Calculated properties

| formula | space group | case | functional | remark | result |
|---|---|---|---|---|---|
| orthorhombic NiSiGe | Pmn2$_{1}$ | - | PET-OMat-S (machine-learned potential) | - | lowest optical-branch frequency at the BZ center (negative for an imaginary mode) 56.17 cm^-1 |
| tetragonal ZnAl$_{2}$SiP$_{4}$ | I$\bar{4}$2m | - | r2SCAN+SOC | - | atomic volume 19.7 A^3/atom |
| tetragonal MgZn$_{2}$Se$_{3}$ | P$\bar{4}$m2 | - | r2SCAN | - | density 4.545 g/cm3; average nearest-neighbor distance ⟨d$_{NN}$⟩ 2.486 Å; a-axis length 4.063 Å; c lattice constant 17.35 Å; mean Se-site bond distance (CN = 4) 2.494 Å |
| VRu2Si | Fm-3m | - | PBEsol+DMFT | not the ground state | largest long-lived d-shell local moment in the paramagnetic state 0.739 Bohr magnetons; largest instantaneous d-shell moment m$_{inst}$ 1.923 Bohr magnetons; quasiparticle mass enhancement 1.715 |
| orthorhombic AgInGa$_{2}$ | Pmm2 | - | optB88-vdW | doubtful | DOS within ~0.2 eV of E$_{F}$ 0.437 states/eV per atom; average Fermi velocity 8.813 10⁵ m/s |
| Hf2TaTi3N6 | R32 | - | PBEsol | - | ΔE$_{f}$ -1.71 eV atom⁻¹ |
| rhombohedral Al$_{4}$BP$_{5}$ | R3m | - | GFN1-xTB (tight binding) | - | arithmetic mean of the Voigt and Reuss shear moduli 37.93 GPa; Hill-averaged Young's modulus 98.47 GPa; elastic stiffness coefficient c$_{11}$ 131.2 GPa; elastic stiffness coefficient c$_{12}$ 61.81 GPa; elastic stiffness coefficient c$_{13}$ 44.91 GPa; elastic stiffness coefficient c$_{33}$ 165.9 GPa |
| monoclinic NaY$_{2}$AgSe$_{4}$ | P2/m | at 4 GPa | HSE06 | - | calculated E$_{g}$ 2.32 eV |
| tetragonal BaMgAg | P4/nmm | - | r2SCAN+rVV10 | - | atomic volume 31.0 A^3/atom |
| Hf6N2O | P-31m | at 2.5 GPa | MACE-MPA-0 (machine-learned potential) | without LO-TO splitting | ω$_{max}$(Γ) 484 cm^-1 |
| tetragonal CaNiRuSi$_{2}$ | I$\bar{4}$m2 | - | r2SCAN | - | atomic volume 15.9 A^3/atom |
| rhombohedral Sn$_{2}$Cd$_{3}$STe$_{4}$ | R3m | - | rMS-RPBEl | - | calculated E$_{g}$ 0.25 eV |
| Ag2VPO6 | C2/m | +1% biaxial strain in the (010) plane | PBEsol | - | lowest optical-branch frequency at the BZ center (negative for an imaginary mode) 13.42 cm^-1; mean electronic dielectric constant ε$_{∞}$ 5.233; orientationally averaged refractive index in the long-wavelength limit 2.288 |
| trigonal MgCdZnS$_{3}$ | P3m1 | - | r2SCAN | - | a-axis length 3.978 Å; c lattice constant 9.835 Å; density 3.675 g/cm3; average nearest-neighbor distance ⟨d$_{NN}$⟩ 2.408 Å; min. Cd–1NN distance 2.511 Å; longest Cd–X distance (X = first-shell neighbor) 2.535 Å |
| monoclinic Hf$_{3}$Zr$_{3}$As$_{3}$PN$_{2}$ | Cm | - | PBEsol | - | ΔE$_{f}$ -1.36 eV atom⁻¹ |
| orthorhombic Nb$_{3}$W$_{3}$Mo$_{3}$MnFe$_{2}$ | Imm2 | - | r2SCAN | doubtful | DOS within ~0.4 eV of E$_{F}$ 0.632 states/eV per atom; spin polarization near the Fermi level 12.72 %; highest phonon frequency at q = 0 for the cell used in the calculation 262.9 cm^-1; largest local spin magnetic moment μ$_{spin}$ 2.374 Bohr magnetons; ΔH$_{mix}$ relative to NbWMoMn (F$\bar{4}$3m) and NbWMoFe (F$\bar{4}$3m) 0.919 meV per atom |